First-principles data

formula, space group, system, theory, remark, result
amorphous In-Ga-Zn oxide (In:Ga:Zn = 1:3:2), -, "13 non-hydroxyl O atoms (those within 4 Å of the defect) at interstitial H (charge +1; as a hydroxyl; nearest metals Ga at 2.5 Å, Ga at 2.5 Å, Ga at 3.3 Å, Zn at 3.4 Å and Ga at 3.5 Å)", r2SCAN, "not checked against measurements; a learned potential made the glass; without the cell's charged background, about 0.2 eV higher per unit of positive charge", mean initial-state O 1s binding-energy shift (relative to the same atoms without the defect) 0.13 eV
monoclinic HfO2, P21/c, "substitutional Os impurity at the Hf site, charge +3, spin 1/2, about C1 symmetry, nucleus: O with 1 Os at 1.94 Å and 3 Hf at 2.27 to 2.43 Å, 1.94 Å from the atom with the most spin", HSE06, -, principal ¹⁷O hyperfine value (smallest in size) 7.71 MHz; principal ¹⁷O hyperfine value (middle in size) 11.4 MHz; principal ¹⁷O hyperfine value (largest in size) -37.6 MHz; core-polarization part of the isotropic ¹⁷O hyperfine coupling 10.2 MHz
"*N2H4 → *NH2NH + *H on C6H6*-precovered Mo(110), 1.7 C6H6* nm⁻²", -, A = 1.75 nm², optB88-vdW//rev-vdW-DF2, the same calculation in rev-vdW-DF2 missed its lab check on clean surfaces' barriers; the clean surface's cell may differ in width, "energy of the transition state less that on the clean surface, both relative to the gas 0.26 eV"
Nb(CH3O)F4 + CH3OH → Nb(CH3O)2F3 + HF (gas-phase protonolysis), -, -, CCSD(T)//ωB97X-D3(BJ), the same calculation in ωB97M-V missed its lab check on transition metals' reaction enthalpies, reaction enthalpy at 298 K 6.9 kJ/mol
dissociative step Si2H6* → 2 SiH3* on the Si-terminated TaSi2(10-12) slab precovered to 15.7 F nm⁻², -, A = 1.53 nm², harmonic transition-state theory on optB88-vdW//rev-vdW-DF2, "the same calculation in rev-vdW-DF2 missed its lab check on clean surfaces' barriers; the layer has a lower arrangement that the search missed; the barrier may be too high, as the path starts above the reactants' lowest state; the surface itself rearranges; counts from the reactant's rearranged layer; the top may be too high, as its layer is in a higher form than the reactant's; the search may have missed a lower arrangement of the layer; may include a further rebuilding of the surface; a lower path, on which other bonds change too, may exist", "log10 of the reaction probability per collision from the gas (300 °C, if the layer doesn't block it) -15.7"
subsurface F interstitial in Ru/Si-terminated RuSi(110) with the CsCl structure, -, "adsorbate density 9.6 F nm⁻² (7/cell), lowest-energy position of the weakest-bound atom for depths from 2.15 to 4.3 Å, remaining adsorbates on the surface", BEEF-vdW on rescaled rev-vdW-DF2 geometries, "the same calculation in rev-vdW-DF2 missed its lab check on pure metals; reference state: metastable, as a structure with another adatom moved lies lower", energy relative to F on the surface 3.62 eV
"β-Si3N4(10-10) (NH2: 4.5 nm⁻², NH: 4.5 nm⁻²)", -, "etch step (*N)2Si(OH)2 + H2O(g) → (*N)Si(OH)3 + *NH (H2O breaking the Si-N back bond, with a neighbouring group of the surface as the proton's relay; once the site has reacted with 1 H2O), in-plane cell area of 1.32 nm²", HSE06-D3(BJ)//r2SCAN+rVV10, not checked against measurements, "adsorption energy before reaction (negative if bound) -0.62 eV; reaction energy (from the separated reactants to the product) -0.23 eV; reaction energy (from the separated reactants to the product, at the best site found) -0.45 eV"
"elementary step SiIOC(CH3)(CHC(CH3)(O))* → SiI* + acac* on Ni/Si-terminated NiSi(010), axis setting b < a < c", -, acac: acetylacetonate, optB88-vdW//rev-vdW-DF2, the same calculation in rev-vdW-DF2 missed its lab check, activation barrier from the adsorbed reactant 0.02 eV
the gas-phase ligand exchange HfI4 + GeH4 → HfHI3 + GeH3I, -, -, transition-state theory with Eckart tunneling on PW6B95-D3(BJ)//ωB97X-D3(BJ), not checked against measurements, "log10 of the rate constant in cm³ molecule⁻¹ s⁻¹ (100 °C, high-pressure limit) -28.9; log10 of the rate constant in cm³ molecule⁻¹ s⁻¹ (200 °C, high-pressure limit) -25.6; log10 of the rate constant in cm³ molecule⁻¹ s⁻¹ (300 °C, high-pressure limit) -23.4; log10 of the rate constant in cm³ molecule⁻¹ s⁻¹ (400 °C, high-pressure limit) -21.9"
"amorphous silicon oxycarbide with 9% C and without H, containing one interstitial Co atom", -, "charge state 0, averaged over cells", HSE06 on r2SCAN geometries, not checked against measurements; the glass is a bond-switching model; an electronic state is unsure, barrier to migrate 10 Å from its lowest site 2.41 eV
Pd substituting for one Rh atom in the outermost plane of stepped Rh(211), -, -, rev-vdW-DF2, -, height of Pd above the clean surface's top atoms 0.11 Å; displacement of Pd from the lattice site 0.12 Å; distance from Pd to the nearest Rh 2.70 Å; Bader charge of Pd -0.12 e; largest displacement of a host atom 0.04 Å
amorphous SiO2 with 4.1 OH groups per square nanometer, -, "reaction O-H* + O-TiI3* → (O)2TiI2* + HI (later ligand exchange; following O-H* + TiI4 → O-TiI3* + HI; the grafted Ti is bonded to one O and one OH of the surface), surface supercell of 1.45 nm²", rev-vdW-DF2//r2SCAN+rVV10, r2SCAN+rVV10 missed its lab check on barriers; one patch of a glass that a learned potential made, activation barrier 0.45 eV; reverse barrier (from the adsorbed products) 0.38 eV
amorphous GeS2 network, -, "reaction Ge-S + NH3 → Ge-NH2 + H-S of one molecule with one Ge-S bond, avg. over 3 typical bond sites", r2SCAN on r2SCAN+rVV10 geometries, the same calculation in r2SCAN+rVV10 missed its lab check on reaction energies; a learned potential made the glass, "reaction energy (from the free gas and the empty glass, negative if favourable) 0.84 eV"
4H-SiC, -, "substitutional Cd impurity at the Si site, polytype 4H, Si h-site, defect charge +1, spin 2S = 3, no carrier-phonon scattering, orientational average", PBEsol (partly with r2SCAN force constants) + T-matrix and Boltzmann transport, "the same calculation in r2SCAN missed its lab check on dopants that give free carriers; the defect's scattering is probably a little low; leaves out scattering by the defect's spin or reorientation; from a small supercell, whose images affect the defect strongly; sensitive to a small gap between the defect's levels", threshold defect concentration (lowering the lattice thermal conductivity at 300 K by 10%) 1.2e+18 cm⁻³; threshold defect concentration (lowering the lattice thermal conductivity at 300 K by 50%) 3.8e+19 cm⁻³
a-InZnO (In:Zn = 5:1), -, "Zn atom (bonded to 4 O; 3.80 Å from the defect) at an O vacancy holding one H (charge +1; as H on metal; the missing O was bonded to 3 In; nearest metals In at 1.9 Å, In at 2.0 Å, In at 2.1 Å, Zn at 3.5 Å and In at 3.5 Å)", r2SCAN, such values missed their lab check; a learned potential made the glass, quadrupole coupling C_Q of ⁶⁷Zn 14.8 MHz; field-gradient asymmetry η 0.24
Lu-doped monoclinic ZrO2 (P21/c) with Lu on 6.25% of cation sites and charge-compensating vacancies on 1.56% of O sites, -, "coherent with the (001) plane of the polar phase at 0% biaxial strain, in its own most stable orientation, one SQS supercell (Zr30Lu2O63)", PBEsol, not checked against measurements, energy relative to the polar Pca21 film -41.2 meV per formula unit
O vacancy near the interface of SiO2-on-Si(001) (structure model 2), -, 1.4 angstroms inside the SiO2 (amorphous) from interface 1, r2SCAN, one site in one model; shallow levels aren't counted, stable charge across the gap of Si 0.00 e
"*HCHO → *HCO + *H on CH3*-precovered Ru(0001), 5.9 CH3* nm⁻²", -, A = 1.02 nm², harmonic transition-state theory on rev-vdW-DF2, this method missed its lab check on clean surfaces' barriers; any barrier to entering the layer is left out, "log10 of the reaction probability per collision from the gas (300 °C, if the layer doesn't block it) 0.0"
wurtzite ZnO, -, "pair made of a substitutional Mg impurity at the Zn site and a substitutional Si impurity at the Zn site, charge +2, Cs symmetry, local vibrational mode: the 7th highest of 9 found about its light atoms, in a phonon gap", r2SCAN, further local modes may be missing, "share of the mode's kinetic energy (on the defect's Mg) 0.27; share of the mode's kinetic energy (on an O 1.67 Å from the defect's Si) 0.12; share of the mode's kinetic energy (on an O 1.66 Å from the defect's Si, the higher in share of 2 such) 0.08; share of the mode's kinetic energy (on an O 1.66 Å from the defect's Si, the lower in share of 2 such) 0.07; share of the mode's kinetic energy (on an O 1.94 Å from the defect's Mg, the higher in share of 2 such) 0.07; share of the mode's kinetic energy (on an O 1.94 Å from the defect's Mg, the lower in share of 2 such) 0.07"
diamond cubic Si, -, "pair made of Bi at a substitutional site and a native Si interstitial, total magnetization (μB): 0 for q = +3, 1 for q = +2", r2SCAN, one charge is never the lowest (negative U); the pair isn't bound at some charges; such energies were too low in their lab check, vertical emission energy if radiative (electron capture at charge +3) 0.59 eV; vertical photoionization energy (hole release from charge +3) 0.19 eV
bare β-Ga2O3(010), -, "surface Ga atom (bonded to 3 O, and to Cl of the adsorbate; 0.2 Å below the adsorbate-free surface's top heavy atom; one of 2 alike) beside reacted AlCl3 (split into AlCl2 (on Ga and O) and Cl (on Ga)), coverage 0.73 per nm²", PBEsol ΔSCF on r2SCAN+rVV10 geometries, "its lab check passed, but had no case like this; the surface is metastable, as it has a lower form; other products may be lower", core-level Ga 2p3/2 binding-energy shift (relative to the substrate's own line) 0.16 eV
a regular Si-O bond near the interface of amorphous Al2O3 on amorphous SiO2, -, "0.4 Å into the amorphous Al2O3 from interface 1, total charge 0, reaction: among the atoms of Si-O + a free H atom, a step that breaks Al-O, Al-O and Al-O and forms Al-O and O-H", r2SCAN+rVV10, one path at one site in one model; not checked against measurements, reaction energy (final less initial state) 1.24 eV
unmodified aluminum (111), -, "ordered monolayer of the phosphonic acid C6H6F9O3P (R-PO(OH)2 → RPO3H* + ½ H2, R = 1H,1H,2H,2H-perfluorohexyl), areal density 2.42 nm⁻², 1-molecule supercell", rev-vdW-DF2, this kind of calculation missed its lab check; such tilts were far too large, tilt of the tails from the surface normal 49 degrees
displacement of 2 H2O from aqueous [Co(C2H8N2)(H2O)4]³⁺ by one C2H8N2 to form [Co(C2H8N2)2(H2O)2]³⁺, -, "ligand, in any protonation state: ethylenediamine", r2SCAN-D4/SMD//B3LYP-D4 with 12 explicit outer waters, the same calculation in ωB97M-V/SMD missed its lab check; the method's mean absolute error on like measurements is 2.9 log units; a structure keeps a stray imaginary mode, log10 of the binding constant at 25 °C 18.2
a-GaZnO (Ga:Zn = 1:2), -, "Zn atom (neighbours O at 1.92, 1.92 and 2.05 Å; H at 1.63 Å; nearest metal Zn at 2.60 Å; 1.63 Å from the defect) at an O vacancy with one H 3.9 Å away (charge -1; as H on metal; the missing O was bonded to 4 Zn; the metals nearest to the vacant site are Zn at 1.6 Å, Zn at 1.8 Å, Zn at 1.9 Å, Zn at 2.1 Å and Zn at 2.9 Å)", LAK ΔSCF on r2SCAN geometries, "not checked against measurements; a learned potential made the glass; it may ionize in a larger cell; metals trap two of the electrons, and in HSE06 such forms are almost never as stable as charge +1; without the cell's charged background, about 0.2 eV higher per unit of positive charge", core-level Zn 2p binding-energy shift (relative to its element's mean in the defect-free film) -0.17 eV
amorphous form of InGaZnO4, -, "O atom (bonded to 2 In and 2 Zn; 2.49 Å from the defect) at an O vacancy holding one H (charge -1; as H on metal; the missing O was bonded to 1 In and 2 Ga; nearest metals Ga at 1.7 Å, Ga at 1.8 Å, In at 2.4 Å, Zn at 2.8 Å and Zn at 3.2 Å)", LAK on r2SCAN geometries, "such values missed their lab check; a learned potential made the glass; metals trap two of the electrons, and in HSE06 such forms are almost never as stable as charge +1", quadrupole coupling C_Q of ¹⁷O 1.72 MHz
unmodified rhenium (0001), -, "ordered monolayer of the carboxylic acid C13H26O2 (R-COOH → RCOO* + ½ H2, R = dodecyl), areal density 5.08 nm⁻², 1-molecule supercell", optB88-vdW on rev-vdW-DF2 geometries, this kind of calculation missed its lab check; such changes were mostly too negative; noisy by about 0.05 eV, change in work function on coating -1.83 eV
"aqueous conversion of [WO2(C2HO4)(C2O4)(OH)]²⁻ (distorted octahedral, singlet, ligand bound by 3 carboxyl O, protonated at carboxyl O) to [WO2(C2O4)2]²⁻ (octahedral, singlet, ligand bound by 4 carboxyl O)", -, "balanced by liquid water; ligand, in any protonation state: oxalate", r2SCAN-D4/SMD//B3LYP-D4 with no outer waters, not checked against measurements, standard Gibbs energy change at 25 °C -16.0 kJ/mol
"aqueous cleavage of the Si-Si bond of SiHF-Si on an edge of a ten-atom silicon cage capped with H, as on a (100) face (a cluster model of silicon), by F⁻ with NH4⁺", -, "with 3 extra water molecules treated explicitly, 1 mol L⁻¹ preassembled etchant, via an associative pathway", r2SCAN-D4/SMD//B3LYP-D4, this method missed its lab check, "Gibbs energy of the reactant complex relative to the separated reactants (25 °C) 13.4 kJ/mol; Gibbs energy of the first intermediate relative to the separated reactants (adduct, 25 °C) 10.7 kJ/mol; Gibbs energy of the second intermediate relative to the separated reactants (with the bond broken and a new group on the center, 25 °C) 53.8 kJ/mol; Gibbs energy of the third intermediate relative to the separated reactants (with the bond broken and a new group on the center, 25 °C) 54.8 kJ/mol; Gibbs energy of the fourth transition state relative to the separated reactants (H transfer, 25 °C) 49.6 kJ/mol; Gibbs energy of the product complex relative to the separated reactants (25 °C) -69.7 kJ/mol"
InAl3P4, P-43m, "interstitial B, an ordered alloy", r2SCAN with HSE06 band edges, a lower state may be missing; a charge may not be stable; the host's gap may be too narrow, transition level above valence band (+2/+1) 0.52 eV; transition level below conduction band (+2/+1) 1.89 eV
(100) AgCl, -, "reaction Ag(THF)* + Cl* → Ag vacancy + AgCl(THF)(g) at a top Ag atom (originally bonded to 4 Cl), cell area 1.81 nm²", r2SCAN+rVV10, "not checked against measurements; the whole slab distorted, so it may not be the real surface", desorption energy of the etch product 2.66 eV
amorphous In2O3, -, "In atom (bonded to 6 O at 2.12 to 2.53 Å), defect-free, quenched sample 5", HSE06 on r2SCAN geometries, "such values missed their lab check, which had only other elements; a learned potential made the glass", quadrupole coupling C_Q of ¹¹⁵In -163 MHz